DFT results

Sb3AsS6 (Pmc21), electrons | HSE06+SOC | thermoelectric power at 300 K and a carrier density of 1e+18 cm⁻³ -439 μV/K | thermoelectric power at 300 K and a carrier density of 1e+19 cm⁻³ -245 μV/K | thermoelectric power at 300 K and a carrier density of 1e+20 cm⁻³ -87 μV/K | thermoelectric power at 300 K and a carrier density of 1e+21 cm⁻³ -22 μV/K
CaZnS₂O₈ (C2/m), valence-band holes | r2SCAN+SOC | thermoelectric power at 300 K and a carrier density of 1e+18 cm⁻³ 653 μV/K | thermoelectric power at 300 K and a carrier density of 1e+19 cm⁻³ 455 μV/K | thermoelectric power at 300 K and a carrier density of 1e+20 cm⁻³ 263 μV/K | thermoelectric power at 300 K and a carrier density of 1e+21 cm⁻³ 119 μV/K
ullmannite-type IrSbSe, valence-band holes | r2SCAN+SOC | thermoelectric power at 300 K and a carrier density of 1e+18 cm⁻³ 548 μV/K | thermoelectric power at 300 K and a carrier density of 1e+19 cm⁻³ 351 μV/K | thermoelectric power at 300 K and a carrier density of 1e+20 cm⁻³ 169 μV/K | thermoelectric power at 300 K and a carrier density of 1e+21 cm⁻³ 57 μV/K
SnZnCu₂SeS₃ (P1), mobile electrons | HSE06+SOC | thermoelectric power at 300 K and a carrier density of 1e+18 cm⁻³ -263 μV/K | thermoelectric power at 300 K and a carrier density of 1e+19 cm⁻³ -102 μV/K | thermoelectric power at 300 K and a carrier density of 1e+20 cm⁻³ -34 μV/K
Mg3ZnO4 (Pmmm), holes | r2SCAN+SOC | thermoelectric power at 300 K and a carrier density of 1e+18 cm⁻³ 640 μV/K | thermoelectric power at 300 K and a carrier density of 1e+19 cm⁻³ 442 μV/K | thermoelectric power at 300 K and a carrier density of 1e+20 cm⁻³ 250 μV/K | thermoelectric power at 300 K and a carrier density of 1e+21 cm⁻³ 96 μV/K
Ba3CaGe2O6 (P-3m1), electrons | HSE06+SOC | thermoelectric power at 300 K and a carrier density of 1e+18 cm⁻³ -597 μV/K | thermoelectric power at 300 K and a carrier density of 1e+19 cm⁻³ -400 μV/K | thermoelectric power at 300 K and a carrier density of 1e+20 cm⁻³ -218 μV/K | thermoelectric power at 300 K and a carrier density of 1e+21 cm⁻³ -81 μV/K
SnCdCuAgSe₄ (I4̄), valence-band holes | r2SCAN+SOC (remark: The undoped crystal's own electrons and holes change the coefficient by 10 μV/K or more up to 10¹⁹ per cm³ at 300 K, up to 10²⁰ at 600 K and up to 10²⁰ at 900 K, and the second set's often at heavier doping and lower temperature too. Those values, of which some even have their sign reversed, hang on the gap, and on giving electrons and holes the same relaxation time. r2SCAN usually makes a gap too narrow. HSE06 gives these bands a gap of 0.56 eV) | thermoelectric power at 300 K and a carrier density of 1e+18 cm⁻³ -42 μV/K | thermoelectric power at 300 K and a carrier density of 1e+19 cm⁻³ 202 μV/K | thermoelectric power at 300 K and a carrier density of 1e+20 cm⁻³ 165 μV/K | thermoelectric power at 300 K and a carrier density of 1e+21 cm⁻³ 71 μV/K
ZnGa2Te3Se (P1), holes | HSE06+SOC | thermoelectric power at 300 K and a carrier density of 1e+18 cm⁻³ 390 μV/K | thermoelectric power at 300 K and a carrier density of 1e+19 cm⁻³ 208 μV/K | thermoelectric power at 300 K and a carrier density of 1e+20 cm⁻³ 95 μV/K | thermoelectric power at 300 K and a carrier density of 1e+21 cm⁻³ 38 μV/K
Dy2O2Te (I4/mmm), holes | HSE06 hybrid DFT | thermoelectric power at 300 K and a carrier density of 1e+18 cm⁻³ 612 μV/K | thermoelectric power at 300 K and a carrier density of 1e+19 cm⁻³ 414 μV/K | thermoelectric power at 300 K and a carrier density of 1e+20 cm⁻³ 219 μV/K | thermoelectric power at 300 K and a carrier density of 1e+21 cm⁻³ 53 μV/K
CoB (Pnma), mobile electrons | r2SCAN+SOC (remark: The undoped crystal's own electrons and holes change the coefficient by 10 μV/K or more up to 10²⁰ per cm³ at 300 K, up to 10²¹ at 600 K and up to 10²¹ at 900 K, and the second set's often at heavier doping and lower temperature too. Those values, of which some even have their sign reversed, hang on the overlap, and on giving electrons and holes the same relaxation time. r2SCAN can close a real gap. HSE06 gives these bands a gap of 0.11 eV) | thermoelectric power at 300 K and a carrier density of 1e+18 cm⁻³ 3 μV/K | thermoelectric power at 300 K and a carrier density of 1e+19 cm⁻³ 0 μV/K | thermoelectric power at 300 K and a carrier density of 1e+20 cm⁻³ -24 μV/K | thermoelectric power at 300 K and a carrier density of 1e+21 cm⁻³ -94 μV/K
C2H4AgN5O5 (Cc), holes | r2SCAN+SOC (remark: The holes are so heavy that they may hop rather than move in bands, which the calculation assumes) | thermoelectric power at 300 K and a carrier density of 1e+18 cm⁻³ 778 μV/K | thermoelectric power at 300 K and a carrier density of 1e+19 cm⁻³ 579 μV/K | thermoelectric power at 300 K and a carrier density of 1e+20 cm⁻³ 381 μV/K | thermoelectric power at 300 K and a carrier density of 1e+21 cm⁻³ 182 μV/K
AlGaCu₂Se₄ (I4̄), valence-band holes | HSE06+SOC | thermoelectric power at 300 K and a carrier density of 1e+18 cm⁻³ 471 μV/K | thermoelectric power at 300 K and a carrier density of 1e+19 cm⁻³ 285 μV/K | thermoelectric power at 300 K and a carrier density of 1e+20 cm⁻³ 146 μV/K | thermoelectric power at 300 K and a carrier density of 1e+21 cm⁻³ 61 μV/K
HoSF (P4/nmm), mobile electrons | r2SCAN+SOC | thermoelectric power at 300 K and a carrier density of 1e+18 cm⁻³ -385 μV/K | thermoelectric power at 300 K and a carrier density of 1e+19 cm⁻³ -196 μV/K | thermoelectric power at 300 K and a carrier density of 1e+20 cm⁻³ -60 μV/K
ScCuBi₂S₅ (Cmc2₁), mobile electrons | r2SCAN+SOC (remark: The undoped crystal's own electrons and holes change the coefficient by 10 μV/K or more up to 10¹⁹ per cm³ at 900 K, and the second set's often at heavier doping and lower temperature too. Those values hang on the gap, and on giving electrons and holes the same relaxation time. r2SCAN usually makes a gap too narrow. HSE06 gives these bands a gap of 1.32 eV) | thermoelectric power at 300 K and a carrier density of 1e+18 cm⁻³ -476 μV/K | thermoelectric power at 300 K and a carrier density of 1e+19 cm⁻³ -286 μV/K | thermoelectric power at 300 K and a carrier density of 1e+20 cm⁻³ -149 μV/K | thermoelectric power at 300 K and a carrier density of 1e+21 cm⁻³ -45 μV/K
In₂ZnSeS₃ (P2/m), valence-band holes | r2SCAN+SOC | thermoelectric power at 300 K and a carrier density of 1e+18 cm⁻³ 501 μV/K | thermoelectric power at 300 K and a carrier density of 1e+19 cm⁻³ 305 μV/K | thermoelectric power at 300 K and a carrier density of 1e+20 cm⁻³ 133 μV/K | thermoelectric power at 300 K and a carrier density of 1e+21 cm⁻³ 60 μV/K
La₂OC₂N₄ (C2/c), mobile electrons | r2SCAN+SOC | thermoelectric power at 300 K and a carrier density of 1e+18 cm⁻³ -620 μV/K | thermoelectric power at 300 K and a carrier density of 1e+19 cm⁻³ -423 μV/K | thermoelectric power at 300 K and a carrier density of 1e+20 cm⁻³ -233 μV/K | thermoelectric power at 300 K and a carrier density of 1e+21 cm⁻³ -85 μV/K
CsCO₂N₅ (C2/c), mobile electrons | HSE06+SOC (remark: The electrons are so heavy that they may hop rather than move in bands, which the calculation assumes) | thermoelectric power at 300 K and a carrier density of 1e+18 cm⁻³ -780 μV/K | thermoelectric power at 300 K and a carrier density of 1e+19 cm⁻³ -582 μV/K | thermoelectric power at 300 K and a carrier density of 1e+20 cm⁻³ -384 μV/K | thermoelectric power at 300 K and a carrier density of 1e+21 cm⁻³ -193 μV/K
SrCa2N2 (P-3m1), holes | r2SCAN+SOC | thermoelectric power at 300 K and a carrier density of 1e+18 cm⁻³ 670 μV/K | thermoelectric power at 300 K and a carrier density of 1e+19 cm⁻³ 472 μV/K | thermoelectric power at 300 K and a carrier density of 1e+20 cm⁻³ 277 μV/K | thermoelectric power at 300 K and a carrier density of 1e+21 cm⁻³ 111 μV/K
InAgGeSe₄ (I4̄), mobile electrons | HSE06+SOC | thermoelectric power at 300 K and a carrier density of 1e+18 cm⁻³ -289 μV/K | thermoelectric power at 300 K and a carrier density of 1e+19 cm⁻³ -119 μV/K | thermoelectric power at 300 K and a carrier density of 1e+20 cm⁻³ -32 μV/K
quartz-type BAsO4 (P3121), holes | HSE06+SOC (remark: The holes are so heavy that they may hop rather than move in bands, which the calculation assumes) | thermoelectric power at 300 K and a carrier density of 1e+18 cm⁻³ 808 μV/K | thermoelectric power at 300 K and a carrier density of 1e+19 cm⁻³ 610 μV/K | thermoelectric power at 300 K and a carrier density of 1e+20 cm⁻³ 412 μV/K | thermoelectric power at 300 K and a carrier density of 1e+21 cm⁻³ 216 μV/K
BiAuNa₂ (Cmcm), valence-band holes | HSE06+SOC | thermoelectric power at 300 K and a carrier density of 1e+18 cm⁻³ 450 μV/K | thermoelectric power at 300 K and a carrier density of 1e+19 cm⁻³ 257 μV/K | thermoelectric power at 300 K and a carrier density of 1e+20 cm⁻³ 98 μV/K | thermoelectric power at 300 K and a carrier density of 1e+21 cm⁻³ 55 μV/K
Bi₂Te₂Se (P2₁/m), mobile electrons | HSE06+SOC | thermoelectric power at 300 K and a carrier density of 1e+18 cm⁻³ -246 μV/K | thermoelectric power at 300 K and a carrier density of 1e+19 cm⁻³ -183 μV/K | thermoelectric power at 300 K and a carrier density of 1e+20 cm⁻³ -100 μV/K | thermoelectric power at 300 K and a carrier density of 1e+21 cm⁻³ -24 μV/K
Mg₃LaSb₃ (R3̄), mobile electrons | HSE06+SOC | thermoelectric power at 300 K and a carrier density of 1e+18 cm⁻³ -608 μV/K | thermoelectric power at 300 K and a carrier density of 1e+19 cm⁻³ -410 μV/K | thermoelectric power at 300 K and a carrier density of 1e+20 cm⁻³ -216 μV/K | thermoelectric power at 300 K and a carrier density of 1e+21 cm⁻³ -50 μV/K
CuMg2InSe4 (Cm), electrons | r2SCAN+SOC (remark: The undoped crystal's own electrons and holes change the coefficient by 10 μV/K or more up to 10¹⁸ per cm³ at 600 K and up to 10¹⁹ at 900 K, and the second set's often at heavier doping and lower temperature too. Those values hang on the gap, and on giving electrons and holes the same relaxation time. r2SCAN usually makes a gap too narrow. HSE06 gives these bands a gap of 1.02 eV) | thermoelectric power at 300 K and a carrier density of 1e+18 cm⁻³ -226 μV/K | thermoelectric power at 300 K and a carrier density of 1e+19 cm⁻³ -84 μV/K | thermoelectric power at 300 K and a carrier density of 1e+20 cm⁻³ -29 μV/K